Computed values

| compound | symmetry | expt. | theory | heat of formation [eV per atom] |
|---|---|---|---|---|
| CsCl-type CsI | Pm-3m, No. 221 | formation enthalpy = -337 kJ/mol, or -1.75 eV/atom (298 K) | r2SCAN+rVV10 | -1.80 |
| FrCuHfSe3 | P21/m | - | r2SCAN+rVV10 | -1.28 |
| Ir₂CrGa | I4/mmm, No. 139 | - | r2SCAN | -0.40 |
| SrZnSnF₆ | P312, No. 149 | - | r2SCAN | -2.94 |
| Rb₃Na₂NpF₉ | P-3m1, No. 164 | - | r2SCAN+U | -3.29 |
| SrCu₄As₂ | R-3m, No. 166 | - | r2SCAN | -0.41 |
| YMg₅Rh₂ | Immm, No. 71 | - | r2SCAN | -0.36 |
| C₁₃H₁₄BrNO₂S₂ | P-1, No. 2 | - | r2SCAN+rVV10 | -0.07 |
| Sr₅As₃ | P6₃/mcm, No. 193 | - | r2SCAN+rVV10 | -1.29 |
| CoRuTe₄ | P2₁/c, No. 14 | - | r2SCAN | -0.24 |
| La2AcSb3 | Immm | - | r2SCAN+rVV10 | -1.50 |
| Sr2MnNbO6 | I4/mmm | - | r2SCAN+U | -3.01 |
| Ti₅CrGa₂ | P-4m2, No. 115 | - | r2SCAN | -0.28 |
| BaSnF₆ | Fm-3m, No. 225 | - | r2SCAN | -3.31 |
| Y5CuAu4 | P4/mmm | - | r2SCAN | -0.78 |
| ZrCuGa₂ | P4/mmm, No. 123 | - | r2SCAN | -0.47 |